Relaxed structures from a DFT study of a Mo vacancy near the interface of amorphous SiO2 on monolayer MoS2

They can include metastable forms and reference structures, such as a clean host or a free molecule. Learned potentials proposed many of the starting structures, and made any amorphous part.

A periodic cell (H8Mo15O86S32Si41, charge +2, net moment 2 μB), relaxed in r2SCAN+rVV10:
182
Lattice="12.6898 0 0 0 10.9897 0 0 0 22.2049" pbc="T T T"
S 7.141 0.006 1.545
S 10.295 0.013 1.522
S 5.58 2.762 1.538
S 8.724 2.755 1.53
S 11.906 2.76 1.492
S 7.149 5.505 1.543
S 10.252 5.526 1.519
S 0.699 5.56 1.534
S 5.579 8.251 1.544
S 8.716 8.265 1.524
S 11.866 8.258 1.529
S 0.805 10.957 1.505
S 3.989 10.961 1.516
S 2.397 8.215 1.597
S 3.966 5.524 1.676
S 2.406 3.018 2.005
Mo 11.865 4.655 3.034
Mo 0.695 1.734 3.074
Mo 4.098 1.731 3.1
Mo 7.159 1.843 3.107
Mo 10.316 1.858 3.079
Mo 5.614 4.592 3.126
Mo 8.728 4.574 3.104
Mo 7.157 7.337 3.099
Mo 10.281 7.348 3.09
Mo 0.727 7.362 3.126
Mo 4.044 7.359 3.144
Mo 2.394 10.102 3.108
Mo 5.567 10.073 3.115
Mo 8.723 10.077 3.093
Mo 11.882 10.092 3.081
S 2.387 3.098 4.09
S 10.297 0.02 4.631
S 11.921 2.793 4.608
S 10.308 5.517 4.647
S 0.707 5.596 4.641
S 7.16 0.005 4.667
S 8.751 2.747 4.668
S 5.58 2.75 4.686
S 7.178 5.514 4.686
S 4.049 5.553 4.674
S 2.377 8.249 4.669
S 5.616 8.263 4.691
S 8.723 8.257 4.665
S 11.838 8.294 4.659
S 0.784 10.986 4.668
S 3.982 10.981 4.694
O 11.206 1.424 7.057
O 4.555 9.474 7.374
H 10.792 0.655 7.466
H 4.307 8.559 7.535
O 11.017 4.014 7.642
O 9.628 9.085 7.625
H 10.198 8.296 7.673
O 0.679 2.772 7.892
O 11.148 6.696 7.865
H 12.06 6.996 7.942
O 7.154 9.823 7.934
Si 11.738 2.616 8.032
Si 5.633 10.076 8.448
O 5.293 0.655 8.605
Si 10.866 5.281 8.665
Si 8.389 9.062 8.679
O 3.124 2.139 8.822
O 8.001 7.549 9.086
Si 1.577 2.334 9.199
O 9.341 5.311 9.175
O 5.537 3.112 9.421
Si 4.586 1.818 9.478
O 6.632 5.39 9.475
O 11.407 2.248 9.583
O 0.926 0.912 9.706
O 12.022 5.107 9.771
Si 8.047 6.103 9.784
O 5.535 9.303 9.851
O 8.744 9.844 10.037
O 4.069 5.093 10.243
Si 5.56 4.482 10.28
Si 12.15 1.059 10.423
O 1.337 3.445 10.367
O 1.672 6.042 10.421
O 11.192 10.749 10.35
O 3.732 7.615 10.637
Si 0.614 4.854 10.726
O 4.431 1.493 11.05
Si 3.164 6.171 11.03
Si 9.693 10.697 10.999
O 9.114 1.228 11.092
Si 4.538 8.922 11.06
O 3.459 10.103 11.282
O 8.157 6.062 11.394
O 5.894 4.343 11.864
O 12.445 1.456 11.962
O 10.597 5.947 11.992
Si 3.752 0.48 12.111
O 9.156 3.645 12.163
O 0.221 4.976 12.303
O 6.99 2.116 12.404
Si 8.615 2.127 12.353
Si 9.176 5.265 12.363
O 5.457 8.721 12.377
O 0.747 10.065 12.488
O 9.722 10.064 12.493
O 2.371 1.139 12.616
O 3.149 5.961 12.641
O 12.553 7.595 12.743
Si 0.847 0.658 12.86
Si 11.914 6.121 12.915
Si 6.08 3.28 13.066
O 4.78 0.076 13.3
Si 0.712 8.767 13.451
Si 5.79 9.814 13.542
O 7.314 10.315 13.501
O 9.093 1.308 13.688
O 4.669 2.786 13.706
O 2.236 8.226 13.673
Si 8.87 10.677 13.751
O 8.898 5.574 13.913
Si 2.796 6.739 14.021
O 6.91 3.878 14.334
O 0.466 0.878 14.404
O 11.432 5.99 14.459
O 1.612 6.013 14.888
O 4.157 6.829 14.909
O 0.08 9.281 14.87
O 5.541 9.112 14.963
Si 9.926 6.024 15.073
O 9.386 10.059 15.135
Si 4.087 2.849 15.226
O 2.871 3.879 15.273
O 9.335 7.451 15.549
Si 0.286 10.741 15.555
O 3.564 1.403 15.718
Si 4.83 7.961 15.843
Si 6.807 3.646 15.936
Si 1.818 4.847 16
O 5.238 3.383 16.248
Si 9.261 8.899 16.247
O 9.951 4.982 16.309
O 7.657 2.333 16.403
O 11.757 0.233 16.463
O 0.535 3.949 16.474
O 1.627 10.724 16.453
O 3.671 8.674 16.725
O 7.394 4.891 16.805
O 5.948 7.397 16.895
Si 2.683 0.847 16.953
O 7.879 9.151 17.084
O 10.541 8.926 17.227
O 2.41 5.515 17.37
Si 8.874 4.89 17.511
O 9.628 1.082 17.649
O 1.918 2.059 17.702
Si 11.198 0.827 17.847
Si 8.389 2.085 17.839
Si 0.636 3.054 17.847
Si 6.692 8.419 17.936
O 3.649 0.081 17.998
Si 3.868 9.47 18.121
O 12.005 2.193 18.202
O 8.985 3.515 18.356
O 9.183 6.128 18.485
O 5.458 9.328 18.535
H 6.722 0.862 18.72
O 0.011 8.47 18.711
Si 11.19 9.074 18.689
O 7.347 1.553 18.959
Si 2.114 5.265 18.957
O 11.35 10.672 19.014
O 0.98 4.089 19.055
O 2.73 8.889 19.125
H 4.08 4.272 19.268
O 7.442 7.834 19.252
Si 8.916 7.242 19.617
Si 1.345 8.182 19.607
O 3.479 4.858 19.735
O 1.564 6.59 19.697
O 10.142 8.316 19.696
O 8.85 6.579 21.105
O 1.025 8.723 21.123
H 0.72 9.635 21.146
H 8.215 5.861 21.181

A periodic cell (H8Mo15O86S32Si41, charge -4), relaxed in r2SCAN+rVV10:
182
Lattice="12.6898 0 0 0 10.9897 0 0 0 22.2049" pbc="T T T"
S 0.979 0.271 1.313
S 4.168 0.299 1.292
S 10.517 0.341 1.317
S 7.358 0.359 1.293
S 2.552 2.998 1.317
S 5.73 3.083 1.296
S 8.938 3.112 1.331
S 12.123 3.07 1.344
S 4.221 5.842 1.259
S 7.377 5.844 1.332
S 10.541 5.839 1.32
S 2.589 8.518 1.31
S 12.065 8.545 1.291
S 5.809 8.583 1.275
S 8.959 8.584 1.328
S 1.33 5.599 1.898
Mo 4.166 2.129 2.845
Mo 5.778 4.918 2.837
Mo 4.237 7.663 2.826
Mo 5.784 10.393 2.837
Mo 0.994 2.076 2.876
Mo 7.332 2.185 2.858
Mo 10.518 2.166 2.879
Mo 11.991 4.885 2.925
Mo 8.95 4.954 2.898
Mo 0.937 7.733 2.882
Mo 7.363 7.679 2.868
Mo 10.531 7.654 2.903
Mo 2.585 10.352 2.851
Mo 8.927 10.427 2.867
Mo 12.08 10.356 2.876
S 1.34 5.613 3.939
S 4.196 5.846 4.345
S 1.002 0.258 4.423
S 4.178 0.301 4.379
S 10.513 0.334 4.414
S 7.33 0.355 4.411
S 2.572 2.99 4.403
S 12.128 3.031 4.45
S 5.717 3.098 4.392
S 8.916 3.09 4.427
S 7.331 5.84 4.425
S 2.623 8.52 4.396
S 5.778 8.582 4.405
S 8.931 8.598 4.426
S 10.509 5.85 4.519
S 12.093 8.562 4.495
H 4.338 10.424 6.291
H 10.953 0.96 6.408
H 9.234 8.91 6.637
H 10.888 6.478 6.789
O 4.309 9.919 7.134
O 11.054 1.142 7.365
O 9.386 9.018 7.597
O 11.09 6.491 7.744
O 10.87 3.825 7.762
O 0.583 2.625 7.973
Si 11.632 2.441 8.066
O 6.867 9.687 8.08
Si 5.312 10.008 8.35
Si 10.79 5.192 8.62
Si 8.196 8.974 8.651
O 3.07 2.037 8.988
O 5.24 0.468 9.108
Si 1.496 2.231 9.246
O 7.831 7.476 9.18
O 9.301 5.255 9.312
O 4.807 8.89 9.43
O 6.574 5.246 9.627
Si 4.479 1.724 9.727
O 11.381 2.162 9.693
O 5.451 3.003 9.687
O 0.901 0.813 9.847
O 11.948 5.106 9.779
Si 7.978 6.03 9.829
O 8.679 9.74 10.006
O 1.269 3.389 10.393
O 11.135 10.64 10.449
Si 12.094 0.951 10.482
Si 5.516 4.395 10.487
O 4.046 5.055 10.518
O 1.63 5.976 10.568
Si 0.523 4.791 10.706
Si 4.398 8.873 10.962
Si 9.602 10.584 10.976
O 9.002 1.114 11.129
O 4.24 1.525 11.329
Si 3.056 6.034 11.317
O 3.652 7.511 11.315
O 3.369 10.071 11.34
O 8.052 6.023 11.464
O 5.718 9.033 11.918
O 10.486 5.853 12.031
O 12.374 1.293 12.057
O 5.875 4.246 12.088
O 9.043 3.553 12.204
Si 3.641 0.374 12.277
O 0.103 4.848 12.301
Si 8.554 2.016 12.395
Si 9.059 5.183 12.383
O 6.93 1.98 12.54
O 9.603 9.943 12.487
O 0.684 9.885 12.655
O 2.266 0.951 12.889
O 2.871 5.643 12.895
Si 11.811 5.968 12.934
O 12.433 7.459 12.868
Si 0.722 0.491 12.993
Si 6.043 3.136 13.252
Si 5.827 9.713 13.387
O 4.688 10.879 13.433
Si 0.598 8.595 13.622
O 9.119 1.217 13.717
O 7.282 10.322 13.661
Si 8.87 10.586 13.79
O 4.629 2.655 13.905
O 8.779 5.487 13.939
O 2.079 7.983 13.908
Si 2.628 6.489 14.256
O 0.244 0.722 14.511
O 6.906 3.644 14.542
O 11.349 5.762 14.473
O 5.592 8.594 14.515
O 4.047 6.563 15.043
O 12.625 9.138 15.018
Si 9.848 5.865 15.089
O 9.436 9.929 15.141
O 1.506 5.827 15.238
Si 4.035 2.7 15.425
O 2.789 3.696 15.48
O 9.376 7.331 15.569
Si 4.88 7.782 15.706
Si 0.165 10.609 15.694
O 3.537 1.245 15.902
Si 6.763 3.458 16.154
Si 1.789 4.646 16.322
O 9.844 4.762 16.26
Si 9.263 8.781 16.28
O 5.185 3.249 16.426
O 3.855 8.771 16.467
O 1.569 10.579 16.481
O 11.708 0.144 16.66
O 7.584 2.156 16.686
O 0.491 3.773 16.786
O 5.981 7.261 16.785
O 7.355 4.732 16.965
O 7.825 9.037 17.004
Si 2.621 0.652 17.102
O 10.477 8.836 17.317
Si 8.883 4.765 17.567
O 2.465 5.23 17.672
O 9.592 0.945 17.889
O 1.848 1.828 17.875
Si 6.691 8.252 17.898
Si 3.87 9.237 18.034
Si 11.162 0.663 18.089
Si 8.389 1.988 18.105
O 3.543 10.818 18.123
Si 0.619 2.854 18.154
O 9.287 6.091 18.345
O 9.074 3.429 18.444
O 11.968 2.016 18.472
O 5.426 9.082 18.503
O 12.646 8.255 18.672
O 2.721 8.386 18.765
Si 11.153 8.877 18.8
O 7.322 1.5 19.196
O 7.463 7.66 19.17
O 11.317 10.46 19.169
O 1.025 3.849 19.349
Si 2.116 5.076 19.286
Si 8.893 7.009 19.637
Si 1.327 8.015 19.558
O 1.396 6.418 19.811
O 10.101 8.107 19.761
O 3.492 4.766 20.033
H 7.485 1.502 20.145
O 8.738 6.019 20.847
O 1.15 8.945 20.831
H 3.616 4.907 20.988
H 1.692 8.858 21.649
H 8.256 6.108 21.703

A periodic cell (H8Mo15O86S32Si41, charge -4), relaxed in r2SCAN+rVV10:
182
Lattice="12.6898 0 0 0 10.9897 0 0 0 22.2049" pbc="T T T"
S 3.348 5.706 1.293
S 3.201 0.068 1.443
S 6.401 0.175 1.44
S 1.621 2.762 1.427
S 4.763 2.897 1.425
S 6.45 5.672 1.42
S 4.853 8.411 1.42
S 0.036 0.074 1.482
S 9.574 0.179 1.47
S 7.993 2.918 1.456
S 11.198 2.955 1.518
S 9.593 5.672 1.548
S 1.595 8.29 1.548
S 8.01 8.425 1.458
S 11.139 8.374 1.519
S 0.129 5.595 1.787
Mo 4.823 4.77 2.93
Mo 0.08 1.917 3.01
Mo 3.183 1.913 2.974
Mo 6.378 2.005 2.989
Mo 9.571 2.006 3.029
Mo 7.967 4.75 3.023
Mo 3.294 7.446 2.969
Mo 6.425 7.498 2.989
Mo 1.639 10.156 3.038
Mo 4.825 10.218 2.989
Mo 11.119 10.213 3.045
Mo 7.975 10.254 3.016
Mo 11.127 4.774 3.135
Mo 9.535 7.514 3.076
Mo 12.663 7.467 3.137
S 3.186 5.605 4.363
S 1.635 2.816 4.505
S 4.747 2.933 4.503
S 6.365 5.657 4.539
S 4.832 8.394 4.529
S 0.047 0.1 4.583
S 3.235 0.109 4.558
S 6.374 0.186 4.556
S 9.539 0.184 4.585
S 7.954 2.909 4.567
S 11.196 2.883 4.582
S 9.481 5.671 4.634
S 1.686 8.311 4.589
S 7.942 8.437 4.595
S 11.089 8.441 4.644
S 12.572 5.733 4.83
H 11.761 0.82 6.47
H 11.672 6.284 6.582
H 4.889 9.039 6.561
O 11.438 1.119 7.342
O 11.274 6.479 7.517
H 10.396 8.096 7.501
O 4.819 9.255 7.516
O 11.135 3.825 7.704
O 9.935 8.924 7.734
O 0.873 2.706 7.922
Si 11.935 2.469 8.024
O 7.442 9.818 8.016
Si 5.888 9.997 8.424
Si 11.07 5.229 8.498
O 5.514 0.578 8.642
Si 8.662 8.984 8.679
O 3.363 2.128 8.874
O 8.131 7.517 9.145
Si 1.801 2.313 9.18
O 9.605 5.317 9.23
Si 4.812 1.734 9.485
O 5.792 3.009 9.528
O 6.858 5.295 9.511
O 11.666 2.214 9.65
O 12.243 5.173 9.658
O 1.215 0.894 9.793
Si 8.268 6.055 9.758
O 5.784 9.337 9.917
O 9.035 9.734 10.083
O 1.565 3.465 10.329
Si 5.8 4.4 10.327
Si 12.412 1.028 10.442
O 4.295 4.977 10.352
O 1.924 6.048 10.431
O 11.488 10.689 10.456
Si 0.813 4.873 10.6
O 4.067 7.506 10.745
Si 9.964 10.622 11.004
O 9.363 1.155 11.11
O 4.638 1.382 11.069
Si 3.397 6.097 11.076
Si 4.822 8.861 11.083
O 8.339 6.015 11.392
O 3.677 9.973 11.394
O 6.155 4.287 11.928
O 10.789 5.945 11.95
O 0.012 1.421 12.005
Si 3.983 0.388 12.142
O 9.388 3.603 12.167
O 0.414 4.966 12.203
Si 8.867 2.074 12.342
Si 9.383 5.235 12.32
O 7.241 2.045 12.408
O 5.747 8.676 12.415
O 1.004 10.014 12.536
O 9.966 10.023 12.531
O 2.626 1.061 12.7
O 3.311 5.884 12.701
O 0.081 7.574 12.731
Si 12.127 6.092 12.834
Si 1.085 0.612 12.892
Si 6.346 3.202 13.101
O 5.03 0.023 13.338
Si 0.93 8.713 13.485
Si 6.046 9.767 13.576
O 7.561 10.297 13.557
O 9.345 1.284 13.7
O 4.936 2.722 13.754
O 2.43 8.139 13.763
Si 9.124 10.65 13.775
O 9.118 5.562 13.875
Si 3.03 6.662 14.093
O 0.674 0.825 14.434
O 7.208 3.743 14.376
O 11.674 5.938 14.387
O 4.444 6.775 14.894
O 0.268 9.234 14.889
Si 10.173 6.003 15.015
O 5.794 9.061 14.996
O 1.924 5.947 15.062
O 9.629 10.051 15.17
Si 4.362 2.766 15.28
O 3.131 3.779 15.334
O 9.63 7.448 15.488
Si 0.527 10.686 15.588
O 3.869 1.312 15.769
Si 5.104 7.888 15.87
Si 7.085 3.562 15.988
Si 2.157 4.764 16.161
O 10.204 4.929 16.215
O 5.513 3.326 16.275
Si 9.496 8.864 16.266
O 1.92 10.625 16.393
O 12.051 0.207 16.537
O 7.915 2.269 16.522
O 0.845 3.903 16.616
O 3.923 8.56 16.742
O 7.673 4.843 16.786
O 6.228 7.308 16.896
Si 2.963 0.725 16.979
O 8.088 9.074 17.054
O 10.747 8.93 17.253
Si 9.168 4.902 17.464
O 2.824 5.335 17.526
O 9.928 1.09 17.706
O 2.174 1.921 17.708
Si 11.484 0.778 17.938
Si 8.707 2.103 17.943
Si 0.957 2.965 17.973
Si 6.954 8.325 17.979
O 3.892 10.921 18.015
Si 4.1 9.321 18.177
O 12.299 2.136 18.289
O 9.343 3.555 18.331
O 9.479 6.23 18.277
O 0.255 8.431 18.526
O 5.683 9.167 18.568
Si 11.443 9.013 18.718
O 7.649 1.568 19.025
Si 2.412 5.203 19.131
O 2.949 8.725 19.122
O 11.587 10.608 19.061
O 1.359 3.945 19.18
O 7.743 7.775 19.263
O 1.626 6.521 19.6
Si 9.207 7.124 19.621
Si 1.486 8.13 19.583
O 10.418 8.226 19.7
H 7.795 1.633 19.974
O 3.752 4.96 19.969
O 9.111 6.117 20.822
H 3.761 5.139 20.93
O 0.961 8.82 20.907
H 9.328 6.143 21.784
H 1.261 8.628 21.834

A periodic cell (H8Mo15O86S32Si41, charge -4), relaxed in r2SCAN+rVV10:
182
Lattice="12.6898 0 0 0 10.9897 0 0 0 22.2049" pbc="T T T"
S 3.781 5.904 1.198
S 7.083 5.844 1.294
S 3.715 0.097 1.382
S 6.904 0.292 1.422
S 8.51 3.046 1.423
S 5.361 8.463 1.43
S 8.571 8.583 1.429
S 0.581 0.3 1.498
S 10.111 0.324 1.48
S 2.251 3.062 1.529
S 5.236 3.083 1.518
S 11.716 3.107 1.526
S 10.195 5.813 1.535
S 11.678 8.549 1.535
S 2.074 8.435 1.575
S 0.647 5.746 1.809
Mo 3.736 4.454 2.948
Mo 6.997 7.609 2.937
Mo 3.743 1.83 2.981
Mo 0.579 2.138 3.043
Mo 6.914 2.131 2.967
Mo 10.087 2.163 3.025
Mo 8.525 4.883 2.958
Mo 3.75 7.536 2.994
Mo 2.157 10.301 3.047
Mo 5.325 10.294 2.973
Mo 8.489 10.386 3
Mo 10.079 7.668 3.065
Mo 11.677 10.391 3.058
Mo 11.652 4.89 3.176
Mo 0.47 7.614 3.172
S 2.27 3.113 4.438
S 5.224 3.098 4.41
S 6.885 5.767 4.382
S 6.876 0.31 4.532
S 8.447 3.074 4.539
S 5.379 8.446 4.486
S 3.769 0.134 4.617
S 0.602 0.309 4.603
S 10.055 0.329 4.559
S 11.691 3.009 4.629
S 9.982 5.811 4.608
S 2.166 8.475 4.603
S 8.461 8.571 4.566
S 3.685 5.885 4.697
S 11.597 8.616 4.669
S 0.36 5.883 4.88
H 10.853 0.935 6.466
H 4.929 8.967 6.521
H 11.755 6.368 6.724
O 11.081 1.119 7.399
H 10.265 8.074 7.542
O 4.731 9.195 7.455
O 11.236 6.502 7.573
O 10.983 3.836 7.704
O 9.787 8.888 7.782
O 0.663 2.602 7.879
Si 11.714 2.438 8.014
O 7.307 9.811 8.047
Si 5.739 9.958 8.417
Si 10.948 5.229 8.512
O 5.321 0.527 8.631
Si 8.503 8.948 8.714
O 3.175 2.08 8.827
Si 1.611 2.251 9.138
O 9.475 5.357 9.206
O 7.935 7.491 9.167
Si 4.616 1.689 9.461
O 5.612 2.954 9.511
O 6.734 5.22 9.505
O 11.508 2.19 9.655
O 12.086 5.132 9.692
O 1.04 0.84 9.783
Si 8.115 6.025 9.764
O 5.605 9.298 9.905
O 8.873 9.673 10.131
O 1.397 3.41 10.287
Si 5.65 4.345 10.309
O 4.154 4.945 10.325
Si 12.243 0.994 10.441
O 1.771 5.99 10.435
O 11.319 10.656 10.464
Si 0.663 4.815 10.613
O 3.9 7.467 10.738
O 4.417 1.351 11.047
Si 9.805 10.577 11.034
O 9.193 1.105 11.136
Si 3.25 6.049 11.062
Si 4.653 8.822 11.079
O 8.19 5.965 11.398
O 3.505 9.927 11.397
O 5.996 4.231 11.912
O 12.543 1.384 12.002
O 10.633 5.859 11.97
Si 3.806 0.346 12.137
O 9.207 3.547 12.189
O 0.27 4.899 12.219
Si 9.216 5.178 12.343
O 7.065 1.988 12.43
Si 8.691 2.018 12.368
O 5.587 8.638 12.405
O 0.814 9.957 12.53
O 9.82 9.984 12.564
O 2.45 0.992 12.734
O 3.171 5.823 12.685
O 12.594 7.502 12.732
Si 0.902 0.553 12.896
Si 11.968 6.015 12.855
Si 6.174 3.162 13.101
O 4.883 10.985 13.31
Si 0.754 8.65 13.472
Si 5.877 9.726 13.571
O 7.403 10.229 13.584
O 9.169 1.234 13.729
O 4.76 2.685 13.744
O 2.26 8.081 13.731
Si 8.963 10.598 13.805
O 8.956 5.505 13.899
Si 2.856 6.603 14.066
O 0.454 0.757 14.43
O 7.025 3.719 14.377
O 11.506 5.871 14.409
O 4.253 6.721 14.892
O 0.1 9.156 14.885
O 1.727 5.88 15.004
Si 10.006 5.952 15.044
O 5.579 9.026 14.985
O 9.475 10.002 15.199
Si 4.182 2.728 15.267
O 2.918 3.701 15.297
O 9.459 7.401 15.5
Si 0.355 10.608 15.581
O 3.726 1.267 15.768
Si 4.902 7.846 15.86
Si 6.896 3.538 15.99
Si 1.942 4.697 16.106
O 5.315 3.328 16.261
O 10.032 4.912 16.273
Si 9.322 8.81 16.289
O 1.774 10.564 16.337
O 7.701 2.223 16.51
O 11.902 0.093 16.573
O 0.63 3.841 16.571
O 3.719 8.509 16.736
O 7.5 4.801 16.806
O 6.031 7.267 16.878
Si 2.788 0.675 16.951
O 7.9 9.025 17.051
O 10.557 8.846 17.298
Si 8.985 4.846 17.515
O 2.61 5.282 17.462
O 9.742 1.026 17.632
O 1.966 1.862 17.656
Si 11.286 0.703 17.934
Si 8.515 2.023 17.915
Si 0.748 2.902 17.927
Si 6.75 8.284 17.964
O 3.689 10.877 18.014
Si 3.898 9.277 18.168
O 12.099 2.07 18.269
O 9.149 3.465 18.332
O 9.285 6.123 18.407
O 5.482 9.133 18.546
O 0.028 8.379 18.664
Si 11.205 8.952 18.786
O 7.477 1.449 18.995
O 1.163 3.886 19.13
Si 2.23 5.13 19.067
O 2.751 8.682 19.118
O 11.341 10.56 19.09
O 7.509 7.724 19.254
O 1.485 6.45 19.583
Si 1.319 8.057 19.634
Si 8.943 7.069 19.708
O 3.601 4.839 19.842
O 10.163 8.175 19.751
H 7.63 1.493 19.944
H 3.663 4.97 20.801
O 8.813 6.17 20.983
O 0.891 8.683 21.023
H 8.238 6.206 21.816
H 1.38 8.578 21.874

A periodic cell (H8Mo15O86S32Si41, charge -4), relaxed in r2SCAN+rVV10:
182
Lattice="12.6898 0 0 0 10.9897 0 0 0 22.2049" pbc="T T T"
S 3.197 5.636 1.42
S 3.1 0.081 1.452
S 6.293 0.134 1.494
S 9.472 0.14 1.512
S 12.64 0.092 1.479
S 4.713 2.881 1.47
S 7.885 2.891 1.491
S 11.048 2.916 1.522
S 6.33 5.65 1.474
S 4.726 8.373 1.476
S 7.894 8.396 1.497
S 11.041 8.364 1.535
S 12.615 5.626 1.625
S 9.466 5.657 1.561
S 1.511 8.311 1.589
S 1.534 3.229 2.007
Mo 3.198 1.854 3.03
Mo 6.294 1.975 3.039
Mo 4.756 4.723 3.011
Mo 3.167 7.441 3.039
Mo 6.316 7.471 3.043
Mo 4.701 10.191 3.039
Mo 12.556 1.863 3.058
Mo 9.457 1.978 3.059
Mo 7.866 4.732 3.061
Mo 11.004 4.732 3.112
Mo 9.44 7.489 3.096
Mo 12.582 7.465 3.132
Mo 1.54 10.19 3.075
Mo 7.874 10.216 3.057
Mo 11.046 10.194 3.075
S 1.536 3.247 4.048
S 3.142 5.596 4.521
S 3.127 0.111 4.643
S 6.278 0.144 4.597
S 9.448 0.147 4.612
S 4.703 2.9 4.58
S 7.863 2.886 4.611
S 11.041 2.882 4.619
S 6.286 5.64 4.6
S 9.409 5.646 4.648
S 1.567 8.326 4.614
S 4.72 8.37 4.588
S 7.853 8.404 4.634
S 12.645 0.106 4.655
S 12.546 5.658 4.728
S 11.008 8.404 4.668
H 11.754 0.749 6.523
H 11.712 6.238 6.575
H 4.831 9.058 6.599
H 10.199 8.683 6.921
O 11.435 1.088 7.385
O 11.367 6.439 7.505
O 4.779 9.309 7.546
O 11.168 3.793 7.709
O 10.02 9.11 7.774
O 0.902 2.655 7.902
Si 11.955 2.439 8.041
O 7.432 9.814 7.987
Si 5.893 10.007 8.434
Si 11.12 5.212 8.483
Si 8.695 9.037 8.642
O 5.56 0.593 8.688
O 3.396 2.124 8.866
O 8.224 7.536 9.066
Si 1.832 2.296 9.175
O 9.65 5.308 9.209
Si 4.848 1.767 9.493
O 5.818 3.052 9.509
O 6.907 5.336 9.489
O 11.713 2.214 9.672
O 12.275 5.145 9.664
Si 8.329 6.085 9.715
O 1.252 0.882 9.806
O 5.822 9.32 9.918
O 9.05 9.758 10.065
O 1.603 3.457 10.313
Si 5.849 4.444 10.309
O 4.348 5.033 10.344
O 1.955 6.041 10.432
Si 12.449 1.019 10.457
O 11.516 10.689 10.468
Si 0.848 4.862 10.599
O 4.049 7.554 10.776
Si 9.984 10.636 10.993
O 9.395 1.175 11.098
O 4.671 1.454 11.087
Si 3.424 6.121 11.08
Si 4.844 8.892 11.091
O 8.397 6.063 11.353
O 3.727 10.035 11.377
O 6.206 4.319 11.91
O 10.841 5.966 11.933
O 0.047 1.423 12.016
Si 4.025 0.438 12.145
O 9.419 3.633 12.148
O 0.455 4.96 12.205
Si 8.904 2.1 12.328
Si 9.424 5.269 12.289
O 7.277 2.071 12.4
O 5.766 8.708 12.427
O 1.059 10.027 12.541
O 9.973 10.036 12.521
O 2.663 1.095 12.711
O 3.345 5.889 12.705
O 0.144 7.577 12.727
Si 12.174 6.1 12.825
Si 1.129 0.625 12.9
Si 6.386 3.234 13.086
O 5.064 0.061 13.343
Si 0.982 8.722 13.485
Si 6.07 9.798 13.585
O 7.586 10.326 13.575
O 9.382 1.308 13.687
O 4.974 2.756 13.742
O 9.151 5.601 13.844
O 2.484 8.156 13.766
Si 9.152 10.676 13.771
Si 3.075 6.675 14.094
O 0.714 0.834 14.441
O 7.245 3.774 14.365
O 11.708 5.958 14.375
O 4.49 6.786 14.894
O 0.315 9.24 14.888
Si 10.203 6.029 14.991
O 5.811 9.092 15.005
O 1.965 5.968 15.067
O 9.669 10.077 15.165
Si 4.401 2.787 15.268
O 3.167 3.796 15.33
O 9.666 7.473 15.475
Si 0.572 10.69 15.589
O 3.909 1.332 15.759
Si 5.14 7.904 15.872
Si 7.123 3.584 15.975
Si 2.197 4.78 16.159
O 10.226 4.949 16.188
O 5.552 3.342 16.265
Si 9.537 8.887 16.258
O 1.967 10.635 16.391
O 12.098 0.21 16.541
O 7.958 2.291 16.503
O 0.884 3.92 16.615
O 7.704 4.863 16.783
O 3.956 8.559 16.752
O 6.272 7.327 16.889
Si 3.007 0.74 16.971
O 8.13 9.096 17.05
O 10.787 8.944 17.247
Si 9.204 4.923 17.448
O 2.866 5.343 17.528
O 9.969 1.109 17.688
O 2.215 1.935 17.703
Si 11.522 0.791 17.933
Si 8.749 2.124 17.923
Si 0.996 2.977 17.966
Si 6.996 8.344 17.974
O 3.938 10.936 18.006
Si 4.139 9.335 18.178
O 12.34 2.147 18.286
O 9.389 3.574 18.312
O 9.522 6.248 18.263
O 0.295 8.454 18.533
O 5.723 9.182 18.566
Si 11.479 9.03 18.715
O 7.69 1.591 19.006
Si 2.446 5.217 19.129
O 2.986 8.751 19.13
O 11.615 10.625 19.061
O 1.395 3.956 19.179
O 7.785 7.788 19.257
O 1.668 6.54 19.595
Si 9.249 7.135 19.612
Si 1.526 8.15 19.59
O 10.455 8.24 19.695
H 7.839 1.656 19.954
O 3.778 4.963 19.979
O 9.16 6.118 20.805
H 3.775 5.137 20.939
O 1.006 8.834 20.918
H 9.325 6.15 21.777
H 1.272 8.629 21.854
